{"compound": "acidic Si–O hydrolysis (cluster: Si(OSiH3)F2-OSiH3, model for: SiO2, etchant: aq. H3O⁺)", "system": "microsolvated by 6 extra waters, 1 mol/L etchant, associative route", "method": "ωB97M-V/SMD//B3LYP-D4", "remark": "this method missed its lab check; probably too high, as the hydronium must stay beside the bond", "gas-phase electronic contribution to ΔG‡ at 25 °C [kJ/mol]": 3.0, "solvation part of ΔG_act (continuum model, T = 25 °C) [kJ/mol]": -19.0, "ZPE contribution to ΔG‡ at 25 °C [kJ/mol]": 6.6, "thermal enthalpy contribution to the Gibbs free energy of activation at 25 °C [kJ/mol]": -6.2, "−TΔ‡S (25 °C) [kJ/mol]": 71.6}